Calculated properties

compound; symmetry; functional; remark; result
Sc4Pd15Sn; P4/mmm; DFT-r2SCAN; -; "absorption cross section per unit volume of a small sphere in water from 400 to 700 nm 10 μm²/μm³; absorption cross section per unit volume of a small sphere in water from 700 to 1350 nm 4.9 μm²/μm³"
Au4SnSb3; Imm2; DFT-r2SCAN; -; "Bader volume averaged over Au sites 22.8 Å³; Bader volume averaged over Sn sites 22.2 Å³; Bader volume averaged over Sb sites 25.2 Å³"
Ta₂Fe₃Sn; P6₃/mmc, hexagonal; DFT-r2SCAN; -; calculated E_gap 0.00 eV
CaAg₃O₄; Pm-3n, cubic; DFT-r2SCAN; -; "Bader volume averaged over Ag sites 15.7 Å³; Bader volume averaged over Ca sites 12.0 Å³; Bader volume averaged over O sites 12.0 Å³"
MnGa₂SeS₃; P1, triclinic; DFT-r2SCAN; -; "me* at 5° from b 1.3 m_e; electron effective mass along an axis tilted 24 degrees from [011] 3.0 m_e; effective electron mass at 10° to the a* axis 6.4 m_e"
HgGeSe; P3m1; DFT-r2SCAN; -; bandgap (r2SCAN, SOC not included) 0.22 eV
Na4AgPd3O8; C2/m; DFT-r2SCAN; -; "average Bader charge of Na 0.87 e; average Bader charge of Ag 0.89 e; average Bader charge of Pd 1.25 e; average Bader charge of O -1.01 e"
Ni₃Zn₂₂; C2/m, monoclinic; DFT-r2SCAN; -; "Ni 3d partial density of states at the Fermi level per eV per Ni atom 0.21; Zn 3d partial density of states at the Fermi level per eV per Zn atom 0.004"
LiIn₂PaTe₄; P2/m, monoclinic; r²SCAN+rVV10; -; EFG Vzz (Li) 0.01 ×10²¹ V/m²
CaIrPdGe2; I-4m2; DFT-r2SCAN; -; "5d orbital population per Ir atom (occupied states) 8.2; centre of gravity of the occupied Ir 5d states with respect to the Fermi energy -3.13 eV; 4d orbital population per Pd atom (occupied states) 9.3; centre of gravity of the occupied Pd 4d states with respect to the Fermi energy -4.04 eV; 4s orbital population per Ge atom (occupied states) 1.5; centre of gravity of the occupied Ge 4s states with respect to the Fermi energy -9.45 eV"
K₂Cu₃PdF₁₂; C2, monoclinic; DFT-r2SCAN; -; E(VB) − E(VB−1) in the spin channel of the valence-band maximum 0.00 eV
La₂Ni₉Ge; Cmmm, orthorhombic; DFT-r2SCAN; -; "average Bader charge of La 1.43 e; average Bader charge of Ni -0.29 e; average Bader charge of Ge -0.26 e"
WFePd₄; P4/mmm, tetragonal; DFT-r2SCAN; -; "EFG Vzz (W) 3.88 ×10²¹ V/m²; EFG asymmetry parameter η at the W site 0.00; EFG Vzz (Fe) 2.61 ×10²¹ V/m²; EFG asymmetry parameter η at the Fe site 0.00"
Dy-123 (Ba₂DyCu₃O₇); -; DFT-r2SCAN; -; "stiffness matrix element C11 242 GPa; stiffness matrix element C12 128 GPa; stiffness matrix element C13 68.4 GPa; stiffness matrix element C22 272 GPa; stiffness matrix element C23 65.2 GPa; stiffness matrix element C33 164 GPa"
Hf₂TcRu; Fm-3m, cubic; DFT-r2SCAN; -; DOS at EF with SOC 0.59 per eV per atom
Ca₃Ag₂Zn₇; R-3m, rhombohedral; DFT-r2SCAN; metallic, and in good metals electrons carry most of the heat; "Pugh ratio (K/G) 2.16; longitudinal acoustic velocity 4.22 km s⁻¹; S-wave velocity VS 2.26 km s⁻¹; average speed of sound 2.52 km s⁻¹; Debye temperature 282 K; minimum lattice thermal conductivity 0.68 W m-1 K-1"